At the DD-r2SCAN level, V_{As} in cubic boron monoarsenide (F-43m) (net spin 0 μB at charge +1 and 1 μB at charge 0) (remark: the same atoms are lower as another defect; such values missed their lab check) shows a Franck–Condon relaxation energy in charge state +1 after a vertical transition from charge state 0 of 0.06 eV, a Huang–Rhys factor on the q = +1 potential energy surface, starting from the q = 0 structure of 2.1, a ħω_eff, charge state q = +1, along the +1/0 configuration coordinate of 29 meV, a Franck–Condon relaxation energy in charge state 0 after a vertical transition from charge state +1 of 0.06 eV, a Huang–Rhys factor on the q = 0 potential energy surface, starting from the q = +1 structure of 2.1 and a ħω_eff, charge state q = 0, along the +1/0 configuration coordinate of 29 meV.
According to DFT-r2SCAN, Y_{C} in carbon (C) (Fd-3m) (net spin 1 μB at charge 0 and 0 μB at charge -1) (remark: such values missed their lab check) has a Franck–Condon relaxation energy in charge state 0 after a vertical transition from charge state -1 of 0.41 eV, a Huang–Rhys factor on the q = 0 potential energy surface, starting from the q = -1 structure of 15, a ħω_eff, charge state q = 0, along the 0/-1 configuration coordinate of 27 meV, a Franck–Condon relaxation energy in charge state -1 after a vertical transition from charge state 0 of 0.39 eV, a Huang–Rhys factor on the q = -1 potential energy surface, starting from the q = 0 structure of 21 and a ħω_eff, charge state q = -1, along the 0/-1 configuration coordinate of 18 meV.
According to HISS, As_{O} in corundum (aluminum(III) oxide) (net spin 0 μB at charge +3 and 1 μB at charge +2, in a metastable form at charge +3) (remark: it has rearranged away from the named sites; one charge is never the lowest (negative U); such values missed their lab check) has a Franck–Condon relaxation energy in charge state +3 after a vertical transition from charge state +2 of 2.18 eV, a Huang–Rhys factor on the q = +3 potential energy surface, starting from the q = +2 structure of 45, a ħω_eff, charge state q = +3, along the +3/+2 configuration coordinate of 43 meV, a Franck–Condon relaxation energy in charge state +2 after a vertical transition from charge state +3 of 2.49 eV, a Huang–Rhys factor on the q = +2 potential energy surface, starting from the q = +3 structure of 66 and a ħω_eff, charge state q = +2, along the +3/+2 configuration coordinate of 34 meV.
At the HISS level, Zn on Ga's site next to a vacancy of Ga in zinc-blende GaAs (F-43m) (net spin 1 μB at charge -1 and 0 μB at charge -2) (remark: the same atoms are lower as another defect; the spin is unsure; the pair isn't bound at some charges; such values missed their lab check) shows a Franck–Condon relaxation energy in charge state -1 after a vertical transition from charge state -2 of 0.25 eV, a Huang–Rhys factor on the q = -1 potential energy surface, starting from the q = -2 structure of 19, a ħω_eff, charge state q = -1, along the -1/-2 configuration coordinate of 13 meV, a Franck–Condon relaxation energy in charge state -2 after a vertical transition from charge state -1 of 0.34 eV, a Huang–Rhys factor on the q = -2 potential energy surface, starting from the q = -1 structure of 24 and a ħω_eff, charge state q = -2, along the -1/-2 configuration coordinate of 14 meV.
According to DFT-r2SCAN, C_{La} in hexagonal lanthanum sesquioxide (net spin 1 μB at charge 0 and 0 μB at charge -1, in a metastable form at charge 0) (remark: it has rearranged away from the named sites; one charge is never the lowest (negative U); such values missed their lab check) has a Franck–Condon relaxation energy in charge state 0 after a vertical transition from charge state -1 of 1.64 eV and a Franck–Condon relaxation energy in charge state -1 after a vertical transition from charge state 0 of 1.80 eV.
At the DFT-r2SCAN level, Si_{C} in 3C-carborundum (F-43m) (net spin 1 μB at charge +1 and 0 μB at charge 0) (remark: from an extrapolated curve; such values missed their lab check) shows a Franck–Condon relaxation energy in charge state +1 after a vertical transition from charge state 0 of 0.18 eV and a Huang–Rhys factor on the q = +1 potential energy surface, starting from the q = 0 structure of 2.6.
According to HISS, Pb on Cd's site in zinc-blende CdTe (F-43m) (net spin 0 μB at charge +2 and 1 μB at charge +1) (remark: such values missed their lab check) has a Franck–Condon relaxation energy in charge state +2 after a vertical transition from charge state +1 of 0.29 eV, a Huang–Rhys factor on the q = +2 potential energy surface, starting from the q = +1 structure of 21, a ħω_eff, charge state q = +2, along the +2/+1 configuration coordinate of 13 meV, a Franck–Condon relaxation energy in charge state +1 after a vertical transition from charge state +2 of 0.34 eV, a Huang–Rhys factor on the q = +1 potential energy surface, starting from the q = +2 structure of 25 and a ħω_eff, charge state q = +1, along the +2/+1 configuration coordinate of 13 meV.
According to DD-r2SCAN, Pt on Mg's site in MgO (Fm-3m) (net spin 0 μB at charge +2 and 1 μB at charge +1) (remark: such values missed their lab check) has a Franck–Condon relaxation energy in charge state +2 after a vertical transition from charge state +1 of 1.85 eV, a Huang–Rhys factor on the q = +2 potential energy surface, starting from the q = +1 structure of 25, a ħω_eff, charge state q = +2, along the +2/+1 configuration coordinate of 72 meV, a Franck–Condon relaxation energy in charge state +1 after a vertical transition from charge state +2 of 1.94 eV, a Huang–Rhys factor on the q = +1 potential energy surface, starting from the q = +2 structure of 28 and a ħω_eff, charge state q = +1, along the +2/+1 configuration coordinate of 66 meV.
At the DFT-r2SCAN level, Hg on Sn's site in rutile SnO2 (P42/mnm) (net spin 1 μB at charge -1 and 0 μB at charge -2) (remark: such values missed their lab check) shows a Franck–Condon relaxation energy in charge state -1 after a vertical transition from charge state -2 of 0.65 eV, a Huang–Rhys factor on the q = -1 potential energy surface, starting from the q = -2 structure of 13, a ħω_eff, charge state q = -1, along the -1/-2 configuration coordinate of 40 meV, a Franck–Condon relaxation energy in charge state -2 after a vertical transition from charge state -1 of 0.71 eV, a Huang–Rhys factor on the q = -2 potential energy surface, starting from the q = -1 structure of 14 and a ħω_eff, charge state q = -2, along the -1/-2 configuration coordinate of 42 meV.
At the DD-r2SCAN level, the P_{Ge}-Bi_{Ge} complex in diamond-cubic germanium (Fd-3m) (net spin 0 μB at charge +2 and 1 μB at charge +1) (remark: one charge is never the lowest (negative U); the pair isn't bound at some charges; such values missed their lab check) shows a Franck–Condon relaxation energy in charge state +2 after a vertical transition from charge state +1 of 0.21 eV, a Huang–Rhys factor on the q = +2 potential energy surface, starting from the q = +1 structure of 14, a ħω_eff, charge state q = +2, along the +2/+1 configuration coordinate of 15 meV and a ħω_eff, charge state q = +1, along the +2/+1 configuration coordinate of 11 meV.
According to DFT-r2SCAN, As on O's site in monoclinic ZrO2 (P21/c) (on the O site with 3 Zr neighbours at a mean 2.09 Å, net spin 1 μB at charge +6 and 0 μB at charge +5, in a metastable form at charge +5) (remark: it has rearranged away from the named sites; one charge is never the lowest (negative U); an unsure charge correction; from an extrapolated curve; such values missed their lab check) has a Franck–Condon relaxation energy in charge state +6 after a vertical transition from charge state +5 of 1.16 eV and a Huang–Rhys factor on the q = +6 potential energy surface, starting from the q = +5 structure of 38.
According to DFT-HSE06, Sn on Hf's site next to Ta on Hf's site in monoclinic HfO2 (P21/c) (net spin 0 μB at charge -1 and 1 μB at charge -2, in a metastable form at charge -1) (remark: such values missed their lab check) has a Franck–Condon relaxation energy in charge state -1 after a vertical transition from charge state -2 of 0.88 eV, a Huang–Rhys factor on the q = -1 potential energy surface, starting from the q = -2 structure of 17, a ħω_eff, charge state q = -1, along the -1/-2 configuration coordinate of 42 meV, a Franck–Condon relaxation energy in charge state -2 after a vertical transition from charge state -1 of 0.84 eV, a Huang–Rhys factor on the q = -2 potential energy surface, starting from the q = -1 structure of 17 and a ħω_eff, charge state q = -2, along the -1/-2 configuration coordinate of 40 meV.
At the DFT-r2SCAN level, P on In's site in zinc-blende InP (F-43m) (net spin 1 μB at charge +1 and 0 μB at charge 0, in a metastable form at charge 0) (remark: such values missed their lab check) shows a Franck–Condon relaxation energy in charge state +1 after a vertical transition from charge state 0 of 0.19 eV, a Huang–Rhys factor on the q = +1 potential energy surface, starting from the q = 0 structure of 11, a ħω_eff, charge state q = +1, along the +1/0 configuration coordinate of 16 meV, a Franck–Condon relaxation energy in charge state 0 after a vertical transition from charge state +1 of 0.18 eV, a Huang–Rhys factor on the q = 0 potential energy surface, starting from the q = +1 structure of 10 and a ħω_eff, charge state q = 0, along the +1/0 configuration coordinate of 16 meV.
According to DFT-r2SCAN, F on O's site next to interstitial H in HfZrO4 (Pc) (on the O site with 1 Hf + 2 Zr neighbours at a mean 2.11 Å, net spin 0 μB at charge 0 and 1 μB at charge -1) (remark: one charge is never the lowest (negative U); from an extrapolated curve; such values missed their lab check) has a Franck–Condon relaxation energy in charge state -1 after a vertical transition from charge state 0 of 0.73 eV and a Huang–Rhys factor on the q = -1 potential energy surface, starting from the q = 0 structure of 25.
According to DFT-HSE06, Al on Si's site next to interstitial C in diamond cubic Si (Fd-3m) (net spin 1 μB at charge 0 and 0 μB at charge -1, in a metastable form at charge -1) (remark: such values missed their lab check) has a Franck–Condon relaxation energy in charge state 0 after a vertical transition from charge state -1 of 0.10 eV, a Huang–Rhys factor on the q = 0 potential energy surface, starting from the q = -1 structure of 3.0, a ħω_eff, charge state q = 0, along the 0/-1 configuration coordinate of 31 meV, a Franck–Condon relaxation energy in charge state -1 after a vertical transition from charge state 0 of 0.10 eV, a Huang–Rhys factor on the q = -1 potential energy surface, starting from the q = 0 structure of 2.9 and a ħω_eff, charge state q = -1, along the 0/-1 configuration coordinate of 33 meV.
According to DFT-HSE06, S on O's site next to a vacancy of Ga in β-Ga2O3 (C2/m) (on the Ga site with 4 O neighbours at a mean 1.84 Å and the O site with 3 Ga neighbours at a mean 1.87 Å, net spin 0 μB at charge +1 and 1 μB at charge 0) (remark: one charge is never the lowest (negative U); the same atoms are lower as another defect; it has rearranged away from the named sites; from an extrapolated curve; such values missed their lab check) has a Franck–Condon relaxation energy in charge state 0 after a vertical transition from charge state +1 of 2.56 eV and a Huang–Rhys factor on the q = 0 potential energy surface, starting from the q = +1 structure of 62.